Computed values

compound  space group  case  functional  remark  result
aqueous cleavage of the Si-C bond of Si(OH)3-CH2SiH3 (a cluster model of SiC or SiCO) by HF with H3O⁺  -  3 additional explicit waters, 1 M preassociated etchant, dissociative mechanism  LC-ωPBE-D3(BJ)/SMD//B3LYP-D4  this method missed its lab check  ΔGRC relative to isolated reactants (T = 25 °C) 20.2 kJ mol⁻¹
the aqueous oxidation of the Si-H bond of Si(OSiH3)2(SiH3)-H (a cluster model of silicon's native oxide) by ClO⁻  -  3 further explicit waters, etchant at 1 mol/L, multistep oxidation  PBE0-D3(BJ)/SMD//B3LYP-D4  this method missed its lab check; only the oxidant's O transfer was searched, and its Cl transfer may be much faster  Δ‡G at 25 °C (greatest increase from the reactants or any preceding local minimum) 57.0 kJ mol⁻¹; log10 of the per-bond transition state theory rate in s⁻¹ at 25 °C in 1 M etchant 2.8
vapor-phase protonolysis of Rh(Me-amd)(CO)2 with CH3SH, releasing N,N'-dimethylacetamidine (HMe-amd) and leaving Rh(CH3S)(CO)2  -  HMe-amd: N,N'-dimethylacetamidine, Me-amd: N,N'-dimethylacetamidinate  transition-state theory with Eckart tunneling on PBE0-D3(BJ)//ωB97X-D3(BJ)  the same calculation in ωB97M-V missed its lab check on rates  log10 k_HPL at 100 °C (k in cm³/molecule/s) -17.3; log10 k_HPL at 200 °C (k in cm³/molecule/s) -16.8; log10 k_HPL at 300 °C (k in cm³/molecule/s) -16.4; log10 k_HPL at 400 °C (k in cm³/molecule/s) -16.1
fluorinated monoclinic HfO2(-111) with a surface F density of 18.3 × 10¹⁴ cm⁻²  -  surface F atom (bonded to 3 Hf; 3.6 Å below the adsorbate-free surface's top heavy atom; one of 2 alike) beside intact adsorbed AlMe3, adsorbed at a surface density of 0.76 × 10¹⁴ per cm²  HSE06 ΔSCF on r2SCAN+rVV10 geometries  its lab check passed, but had no case like this; the surface is metastable, as it has a lower form; partly dissociated, with a bond stretched by over 18%; at best metastable, as a reacted form is lower; a bond of the surface opens  F 1s core ionization energy (relative to the vacuum level of the surface with no adsorbate, calibrated using one experimental peak) 692.81 eV
monoclinic zirconium dioxide  -  (H_{i} + Cl_{O}) complex, charge -1, at a 3-fold site of O, C1 symmetry, local vibrational mode: the 3rd highest of 3  r2SCAN  -  fraction of the mode's kinetic energy localized on the defect's H atom 0.91; normalized kinetic energy distribution (KED) weight in the mode for a neighboring O atom 2.31 Å away from the defect's H 0.04
tantalum phosphide (TaP)  I41md, No. 109  unsupported (100) film with a thickness of 1.83 nm, made, 11-monolayer film, J ∥ [001], 300 K  RPBE on rescaled r2SCAN geometries  not checked against measurements; functionals differ widely on its moments  conductance per unit width in the ballistic limit 1.69 G₀/nm; G_ballistic/A 0.0710 ×10¹⁵ S/m²; ballistic conductance per unit area relative to bulk 2.98; (σ/τ)/(σ/τ)_bulk at equal constant τ 1.45; G↑/(G↑ + G↓) in the ballistic limit (↑ = majority spin) 57 %
InGaZnO4 in the amorphous phase  -  In atom (with a share of the trapped electrons; neighbours O at 2.14, 2.18 and 2.33 Å; nearest metal Zn at 2.70 Å; 1.86 Å from the defect) at an O vacancy holding one H (charge -1; as H on metal; the missing O was bonded to 1 In, 1 Ga and 1 Zn; nearest metals Zn at 1.7 Å, In at 1.9 Å, Ga at 2.3 Å, Ga at 2.6 Å and Ga at 3.1 Å)  LAK ΔSCF on r2SCAN geometries  not checked against measurements; a learned potential made the glass; it may ionize in a larger cell; metals trap two of the electrons, and in HSE06 such forms are almost never as stable as charge +1; without the cell's charged background, about 0.2 eV higher per unit of positive charge  ΔBE(In 3d) relative to the In mean in the defect-free film -0.80 eV
quartz (silicon dioxide)  P3221, No. 154  (Hf_{Si} + As_{Si}) complex, charge 0, spin 1/2, about C1 symmetry, nucleus: O with 1 As at 1.72 Å and 1 Hf at 1.97 Å, 1.72 Å from the atom with the most spin  PBEsol on HSE06 geometries  this charge is never the stable one  isotropic part of the ¹⁷O hyperfine tensor -8.57 MHz; anisotropic ¹⁷O hyperfine coupling constant b (A∥ = a + 2b) -5.88 MHz; oxygen-17 quadrupole coupling constant (QCC) -5.99 MHz; Voronoi spin population of the atom 0.032 electrons
loss of one Cl atom from adsorbed SiCl3N(CH3)2 to the Si/Ti-terminated Ti5Si3(0001) surface, leaving SiCl2N(CH3)2* and Cl*  -  -  RPBE//rev-vdW-DF2  the program warned about an electronic state; the saddle is mainly another motion than the bond's breaking; the reactant is unbound in this method, so this means little; the top lies below the separated reactants or products  activation barrier relative to the adsorbed reactant -0.20 eV
magnesia (MgO)  -  (V_{O} + Ti_{Mg}) complex, lowest-energy configuration for each charge state  HSE06  the supercell may bias an open shell's anisotropy; not checked against measurements  change in defect formation energy at -1.5% volumetric strain under hydrostatic deformation, charge state -1, Fermi level at the VBM 128 meV; change in defect formation energy at +1.5% volumetric strain under hydrostatic deformation, charge state -1, Fermi level at the VBM -129 meV; formation energy relative to the unstrained crystal at -2% biaxial strain in the (001) plane, most stable orientation, defect charge -1, Fermi energy at the valence band edge 113 meV; formation energy relative to the unstrained crystal at +2% biaxial strain in the (001) plane, most stable orientation, defect charge -1, Fermi energy at the valence band edge -386 meV; change in defect formation energy at -1% strain under uniaxial stress along [110] for charge state -1, most favorable orientation, Fermi level at the VBM 8 meV; change in defect formation energy at +1% strain under uniaxial stress along [110] for charge state -1, most favorable orientation, Fermi level at the VBM -131 meV
aqueous cleavage of the Si-O bond of Si(SiH3)3-OH (a cluster model of silicon) by F⁻  -  3 extra explicit H2O, [etchant] = 1 M, associative pathway  r2SCAN-D4/SMD//B3LYP-D4  this method missed its lab check; rough, as its top isn't a saddle  log10 of the per-bond transition state theory rate in s⁻¹ at 25 °C in 1 M etchant -1.0
zinc telluride (ZnTe)  -  V_{Zn}, net spin moment: 0 μB for charge 0, 1 μB for charge -1  HSE06 + one-dimensional multiphonon theory  the spin is unsure; one vibration describes it poorly; other routes probably dominate; such values missed their lab check badly, and real capture can be far faster  direct nonradiative multiphonon electron capture cross section at T = 300 K, initial charge state 0 6.6e-19 cm²; direct nonradiative multiphonon electron capture cross section at T = 150 K, initial charge state 0 1.4e-19 cm²; direct nonradiative multiphonon electron capture cross section at T = 450 K, initial charge state 0 1.2e-18 cm²; electron trapping coefficient at 300 K via direct multiphonon emission, trap charge state 0 prior to capture 2.3e-11 cm³/s; local Arrhenius activation energy of the electron-capture cross-section σn at about 300 K, trap charge 0 before capture 0.05 eV
ruthenium monosilicide (RuSi)  Pm-3m, No. 221  interstitial I diffusion, ground state I on a Si site with the Si atom pushed out, 1 bar each of HI and H2, dilute limit, no compound formation  r2SCAN + harmonic transition-state theory  not checked against measurements; the small cell strains the interstitial, raising its energy; the small cell strains the saddle, raising its energy; one saddle of the network is mostly a move of host atoms, with an assumed prefactor  log10 P (permeability in atoms/m/s, T = 100 °C) -177.8; log10 P (permeability in atoms/m/s, T = 400 °C) -91.1; log10 P (permeability in atoms/m/s, T = 800 °C) -50.8
amorphous In-Ga oxide (In:Ga = 1:1)  -  O atom (bonded to 3 Ga at 1.82 to 2.10 Å), defect-free, quenched sample 6  r2SCAN  such values missed their lab check; a learned potential made the glass  ¹⁷O quadrupolar coupling constant C_Q 5.17 MHz; η (EFG) 0.55
*CH2CH(O)CCH + *O → *CHCCH(CH)O + *OH on Ir(100)  -  -  r2SCAN+rVV10//rev-vdW-DF2  the same calculation in rev-vdW-DF2 missed its lab check  activation energy Ea (reference: reactants adsorbed separately) 1.10 eV
alpha-aluminum oxide  -  Tc_{Al}, net spin moment: 1 μB for charge -1, 0 μB for charge -2  HISS  a lower electronic state was found; such values missed their lab check  vertical emission energy for radiative capture of an electron by the defect in charge state -1 0.57 eV; vertical photoionization energy for electron emission from charge state -2 3.13 eV; vertical luminescence energy for valence-band hole capture, initial defect charge -2 6.31 eV; vertical hole photoionization energy of the defect in charge state -1 8.87 eV
O interstitial near the Al2O3/GaN(0001) interface  -  5.1 Å into a-Al2O3 from interface 2, N-face GaN(000-1)/a-Al2O3, bonded to 2 Al + 1 O for q = 0, to 3 Al for q = -2  r2SCAN  one site in one model; the defect moves or rebonds away from this site; its depth differs with its charge; the same calculation in HSE06 missed its lab check  disproportionation energy U_eff for 2 D^q → D^(q+1) + D^(q−1), q = -1 -0.24 eV
metal-ferroelectric-metal stack of (111)-oriented Pca2_1 Hf0.5Zr0.5O2 and Ir(111) electrodes at zero bias  -  6 cation planes thick, ordered alloy, fcc Ir strained to fit the film, abrupt single-domain model, polarization counted from cubic fluorite, with 1/2 O removed for each outermost cation at its top interface, polarized away from the top interface  r2SCAN+rVV10  not checked against measurements; includes any change in the interface's reconstruction  formation energy of the O-deficient interface from the stoichiometric one, referenced to O2 at 0 K without correction 3.16 eV per O removed
beta-gallium(III) oxide  -  As_{Ga}, at the Ga site with 4 O neighbors (average distance 1.84 Å), spin moment 0 μB in the +2 charge state and 1 μB in the +1 charge state  DD-r2SCAN  one charge is never the lowest (negative U)  (2+/+) CTL above the VBM 4.37 eV; (2+/+) CTL below the CBM 1.17 eV
AlTa2C  P63/mmc, No. 194  Cl_{i}, lowest-energy site, Cl coordinated by 2 Ta and 3 Al, relative to gas-phase Cl2  PBEsol on rescaled r2SCAN geometries  not checked against measurements  heat of solution without zero-point correction 1.93 eV; solution energy with zero-point vibrational energy (ZPVE) evaluated at the r2SCAN level 1.97 eV
H2 adsorbed on Ru(10-15) precovered with 2.4 acac per nm²  -  1.69 nm² cell, acac: acetylacetonate  optB88-vdW//rev-vdW-DF2  the same calculation in rev-vdW-DF2 missed its lab check on clean surfaces; it may split as it lands  surface binding energy of the adsorbate, Eb (negative if bound) -0.45 eV
bare β-Si3N4 (10-10) surface  -  surface Si atom (bonded to 3 N; 0.1 Å below the adsorbate-free surface's top heavy atom) beside intact adsorbed O3, adsorbed at a surface density of 0.76 × 10¹⁴ per cm²  r2SCAN on r2SCAN+rVV10 geometries  a bond of the surface opens  ground-state q_Bader(Si) 2.96 e; final-state partial charge on Si from Bader analysis, including the charge of the core hole 2.78 e
amorphous In-Zn oxide (In:Zn = 2:1)  -  O atom (neighbours Zn at 1.99 Å (which has 4 O), In at 2.10 Å (5 O), In at 2.15 Å (5 O)), defect-free, quenched sample 1, 1 eV broadening, energy scale calibrated to ZnO's measured peak  LAK with a full core hole on r2SCAN geometries  such values missed their lab check; a learned potential made the glass  E_onset (O K-edge, σ = 0.25 Mb) 530.82 eV; O K-edge absorption centroid position in the 528–548 eV window 538.19 eV; 1st peak energy in O K-XANES (of 4 peaks) 532.6 eV; O K-edge absorption peak energy (2nd of 4 peaks) 535.9 eV; O K-edge photoabsorption peak location (no. 3 of 4) 539.5 eV; photon energy of the 4th of 4 absorption maxima at the oxygen K edge 546.4 eV
AlN (P63mc) with S on 1.39% of the N sites (6.7×10²⁰ cm⁻³)  -  periodic array of neutral dopants, at the undoped r2SCAN lattice, site symmetry m, no spin-orbit coupling  LAK on r2SCAN geometries  not checked against measurements  calculated average position of the spin-majority impurity-derived gap band with respect to the valence band top 4.09 eV; calculated E_min − E_VBM for the majority-spin impurity band in the gap 4.01 eV; calculated highest energy of the dopant-induced gap band in the majority spin channel with respect to the VBM 4.12 eV; electron occupancy of the in-gap impurity band in the majority-spin channel 100 %; S-projected weight of the in-gap impurity band (majority spin) 0.0 %; fraction of the majority-spin in-gap impurity band localized on the nearest neighbors of S 22 %